First-principles data

Q: What does r2SCAN+rVV10 give for the reaction O-H* + Ru(dmbd)(CO)3 → O-Ru(CO)3(dmbd·H)* (Ru(dmbd)(CO)3 = tricarbonyl(2,3-dimethylbutadiene)ruthenium) on OH- and H-passivated Si(100)-(2×1) with one of each on every dimer and the OH groups lined up on a single side of the row (cell footprint 1.18 nm²)?
A: The length of the H-C bond created by the reaction, measured in the product is 1.09 Å and the length of the Ru-O bond created by the reaction, measured in the product is 2.08 Å.

Task: estimate the transition-state theory on rev-vdW-DF2//r2SCAN+rVV10 result for the reaction C6H9* + H2 → hexyne + H* at a full inhibitor layer of 3-hexyne (bound by hexyne → C6H9* + ½ H2; 3.4 per nm²) on bare cobalt(0001) (1.47 nm² slab cell, gas phase at 10 Pa) (remark: r2SCAN+rVV10 missed its lab check on layers' densities and losses; a higher saddle may lie on the way; a lower path may exist).
Answer: log10[k(250 °C)/s⁻¹] for the adsorbed precursor state reacting 11.7, common logarithm of the rate coefficient for the reverse process (per second) at 250 °C 9.6 and log10 of the reactive sticking probability at 250 °C -5.8

Q: What does transition-state theory on optB88-vdW//r2SCAN+rVV10 give for the reaction HfCl4 → HfCl3* + Cl* at a full inhibitor layer of methanethiol (bound by MeSH + OH* → CH3S* + H2O; 3.3 per nm²), less one molecule per cell, on amorphous HfO₂ surface with an OH density of 6.7 nm⁻² (1.19 nm² slab cell, gas phase at 10 Pa) (remark: not checked against measurements; one patch of a glass that a learned potential made; with estimated vibrations)?
A: The log10[k(250 °C)/s⁻¹] for the adsorbed precursor state reacting is 5.0.

Q: What does rev-vdW-DF2//r2SCAN+rVV10 give for the reaction [C5H8N]* + Ru(tmm)(CO)3 → [C5H8N]Ru(tmm)(CO)2* + CO (Ru(tmm)(CO)3 = tricarbonyl(trimethylenemethane)ruthenium) at a full inhibitor layer of pentanenitrile (bound by BuCN → C5H8N* + ½ H2; 2.8 per nm²) on bare TiN(100) slab (cell footprint 1.78 nm²) (remark: not checked against measurements; its electronic state is in doubt)?
A: The activation barrier from the adsorbed state is 1.85 eV.

Task: estimate the transition-state theory on r2SCAN+rVV10 result for (cyclopentadienyl)tris(dimethylamido)hafnium adsorbed on amorphous InGaZnO₄ surface with an OH density of 6.9 nm⁻² (cell footprint 1.16 nm²) (remark: not checked against measurements; one patch of a glass that a learned potential made; the slab has a lower form).
Answer: Arrhenius activation energy E_a,des for desorption of the intact molecule, T = 250 °C 2.42 eV, base-10 logarithm of the Arrhenius A factor for non-dissociative desorption in s⁻¹ at 250 °C 22.8, log10[k_des,mol (s⁻¹)] at 150 °C -6.0, log10[k_des,mol (s⁻¹)] at 250 °C -0.5, log10[k_des,mol (s⁻¹)] at 350 °C 3.3 and log10[k_des,mol (s⁻¹)] at 450 °C 5.9

Task: estimate the transition-state theory on rev-vdW-DF2//r2SCAN+rVV10 result for the reaction [C4H11O3Si]H* + HfCp(NMe2)3 → [C4H11O3Si]Hf(C5H5)(NMe2)2* + HNMe2 (HfCp(NMe2)3 = (cyclopentadienyl)tris(dimethylamido)hafnium) at a full inhibitor layer of butyltrihydroxysilane (bound by Si(nBu)(OH)3 → SiC4H11O3* + ½ H2; 5.4 per nm²), less one molecule per cell, on bare Cu(111) (1.48 nm² cell, gas at 10 Pa) (remark: not checked against measurements; from a constrained structure, not a true saddle; the reference layer relaxed to a lower form; with estimated vibrations).
Answer: activation energy for reaction out of the adsorbed state from the Arrhenius equation at 250 °C 2.71 eV, log10[k(250 °C)/s⁻¹] for the adsorbed precursor state reacting -13.4 and log10 of the reactive sticking probability at 250 °C -28.7

Q: What does r2SCAN+rVV10 give for the reaction Si2H6 → SiH2(SiH3)* + H* on clean Ge(100)-p(2×2) with buckled dimers (cell footprint 1.28 nm²) (remark: this method missed its lab check on barriers; a lower path may exist)?
A: The activation barrier from the adsorbed state is 0.44 eV and the ΔE‡ relative to the separated reactants is -0.11 eV.

Task: estimate the transition-state theory on rev-vdW-DF2//r2SCAN+rVV10 result for the reaction CCTBA → Co2(CO)5(C6H10)* + CO (CCTBA = dicobalt hexacarbonyl tert-butylacetylene) at a full inhibitor layer of (dimethylamino)trimethylsilane (bound by SiMe3(NMe2) + H* → SiC3H9* + C2H7N; 0.7 per nm²) on methylated amorphous SiO2 (a model of SiOCH), with 2.8 Si-CH3 and 1.4 OH per nm² (1.45 nm² cell, gas at 10 Pa) (remark: not checked against measurements; one patch of a glass that a learned potential made; the slab may have a lower form; with estimated vibrations).
Answer: activation energy for reaction out of the adsorbed state from the Arrhenius equation at 250 °C 2.32 eV, log10[k(250 °C)/s⁻¹] for the adsorbed precursor state reacting -11.0 and log10 of the reactive sticking probability at 250 °C -24.8

Q: What does transition-state theory on optB88-vdW//r2SCAN+rVV10 give for the reaction Ta(NMe2)5 → Ta(NMe2)4* + NMe2* (Ta(NMe2)5 = pentakis(dimethylamido)tantalum) at a full inhibitor layer of bis(dimethylamino)dimethylsilane (bound by SiMe2(NMe2)2 → SiC4H12N* + C2H6N*; 1.3 per nm²), less one molecule per cell, on bare cubic TaN(100), distorted (1.54 nm² cell, gas at 10 Pa) (remark: not checked against measurements; from a constrained structure, not a true saddle; its electronic state is in doubt; the ideal slab's distortion is peculiar to this cell; with estimated vibrations)?
A: The activation energy for reaction out of the adsorbed state from the Arrhenius equation at 250 °C is 0.13 eV, the log10[k(250 °C)/s⁻¹] for the adsorbed precursor state reacting is 11.9, the common logarithm of the rate coefficient for the reverse process (per second) at 250 °C is 11.3 and the log10 of the gross forward rate per site in s⁻¹ at 250 °C, not corrected for the reverse reaction is 4.1.

Task: estimate the r2SCAN+rVV10 result for the reaction Hf(NMe2)4 → C8H23HfN4* + H* (by C-H scission, on the surface's metal atoms; Hf(NMe2)4 = tetrakis(dimethylamido)hafnium) at a full inhibitor layer of (dimethylamino)trimethylsilane (bound by SiMe3(NMe2) → SiC3H9* + C2H6N*; 1.1 per nm²) on Ru(0001), with a quarter layer of O in hcp hollows (2×2) (1.76 nm² cell) (remark: not checked against measurements; the inhibitors move aside, over an unknown barrier).
Answer: ΔE‡ relative to the separated reactants -0.02 eV, activation barrier from the adsorbed state 1.01 eV, E_TS(inhibited) − E_TS(uninhibited), each at its best site 2.52 eV and reaction energy to the adsorbed products, relative to the separated reactants -1.49 eV

Q: What does transition-state theory on r2SCAN+rVV10 give for the reaction [C4H9S]* + LaCp3 → C5H5* + [C4H9S]La(C5H5)2 (LaCp3 = tris(cyclopentadienyl)lanthanum) at a full inhibitor layer of butanethiol (bound by BuSH → C4H9S* + ½ H2; 6.1 per nm²), less one molecule per cell, on bare tungsten(110) (1.48 nm² slab cell, gas phase at 10 Pa) (remark: not checked against measurements; from a constrained structure, not a true saddle; the reference layer relaxed to a lower form; with estimated vibrations)?
A: The log10 of the prefactor of the reaction from the adsorbed state in s⁻¹ at 250 °C is 11.0 and the log10[k(250 °C)/s⁻¹] for the adsorbed precursor state reacting is -30.6.

Q: What does optB88-vdW//r2SCAN+rVV10 give for the reaction O-H* + RuCp2 → O-Ru(C5H5)* + CpH (RuCp2 = bis(cyclopentadienyl)ruthenium) on Mo native oxide, modeled as a-MoO₃ with 4.1 OH/nm² (cell footprint 1.46 nm²) (remark: r2SCAN+rVV10 missed its lab check on barriers; a structure isn't fully relaxed; an electron probably moves on adsorption; from a constrained structure, not a true saddle; its electronic state is in doubt; one patch of a glass that a learned potential made; the adsorbed molecule is an ion)?
A: The activation barrier from the adsorbed state is 1.93 eV.

Q: What does transition-state theory on optB88-vdW//r2SCAN+rVV10 give for the reaction Mo(PhEt)(PhEt·H)* + H2 → Mo(PhEt·H)(H2)* + PhEt on Mo(PhEt)2-exposed amorphous Al₂O₃ (7.2 OH·nm⁻²) carrying O-Mo(PhEt)(PhEt·H)* from reaction with O-H* (2.22 nm² slab cell, gas phase at 10 Pa) (remark: not checked against measurements; a lower path may exist; one patch of a glass that a learned potential made; the slab has a lower form; with estimated vibrations)?
A: The log10[k(250 °C)/s⁻¹] for the adsorbed precursor state reacting is -0.1.

Task: estimate the r2SCAN+rVV10 result for the reaction B2H6 → B2H5* + H* (opening one of the surface's Si-Ge bonds) on H/Si₀.₅Ge₀.₅(100)-(2×1) (two H per dimer, one on each atom) (cell footprint 1.22 nm²) (remark: not checked against measurements; one random arrangement of the alloy).
Answer: reaction energy to the adsorbed products, relative to the separated reactants 0.03 eV

Q: What does optB88-vdW//r2SCAN+rVV10 give for the reaction N-H* + RuCp2 → N-Ru(C5H5)* + CpH (RuCp2 = bis(cyclopentadienyl)ruthenium) on β-Si3N4(0001) with 6.0 Si-H and 6.0 NH per nm² (1.50 nm² cell) (remark: not checked against measurements; other bonds change too; the gaseous product is hardly bound there)?
A: The reaction energy to the adsorbed products, relative to the separated reactants is 2.03 eV.

Q: What does optB88-vdW//r2SCAN+rVV10 give for MoCl5 adsorbed on a full inhibitor layer of butanethiol (bound by BuSH + OH* → C4H9S* + H2O; 5.8 per nm²) on hydroxylated (0001) face of hexagonal La₂O₃ at an areal OH density of 10.0 nm⁻² (cell footprint 1.20 nm²) (remark: not checked against measurements; the slab has a lower form; the surface has many forms, and lower ones may exist)?
A: The adsorption energy for molecular (undissociated) adsorption, negative if favorable is -0.66 eV.

Task: estimate the rev-vdW-DF2//r2SCAN+rVV10 result for bis(ethylcyclopentadienyl)ruthenium adsorbed on a full inhibitor layer of aniline (bound by aniline → C6H6N* + ½ H2; 3.9 per nm²), less one molecule per cell, on molybdenum (110) surface with an ordered (2×1) oxygen adlayer in three-fold hollows at half-monolayer coverage (cell footprint 1.82 nm²) (remark: not checked against measurements).
Answer: adsorption energy for molecular (undissociated) adsorption, negative if favorable -0.62 eV

Q: What does transition-state theory on HSE06-D3(BJ)//r2SCAN+rVV10 give for the reaction Ru(dmbd)(CO)2* + H2 → Ru(dmbd)(CO)(H2)* + CO on wurtzite CoO(0001) with 5.7 bridging OH per nm² (a model of cobalt's native oxide), carrying the product of Ru(dmbd)(CO)3 → Ru(dmbd)(CO)2* + CO (1.40 nm² slab cell, gas phase at 10 Pa) (remark: not checked against measurements; a higher saddle may lie on the way; a lower path may exist; other bonds change too; the ligand could probably leave far faster unaided; with estimated vibrations)?
A: The log10 of the net rate per site in s⁻¹ at 150 °C, ignoring competing reactions is -16.8, the log10 of the net rate per site in s⁻¹ at 250 °C, ignoring competing reactions is -12.6, the log10 of the net rate per site in s⁻¹ at 350 °C, ignoring competing reactions is -9.8 and the log10 of the net rate per site in s⁻¹ at 450 °C, ignoring competing reactions is -7.7.

Task: estimate the transition-state theory on HSE06-D3(BJ)//r2SCAN+rVV10 result for the reaction O-[C3H9Si]* + HfCl4 → O-HfCl3* + [C3H9Si]Cl at a full inhibitor layer of (dimethylamino)trimethylsilane (bound by SiMe3(NMe2) + H* → SiC3H9* + C2H7N; 2.3 per nm²), less one molecule per cell, on hydroxylated rutile SnO₂(110) (4.7 terminal and 4.7 bridging OH per nm²) (1.29 nm² slab cell, gas phase at 10 Pa) (remark: not checked against measurements; from a constrained structure, not a true saddle; sensitive to the slab's thickness; with estimated vibrations).
Answer: log10[k(250 °C)/s⁻¹] for the adsorbed precursor state reacting -11.6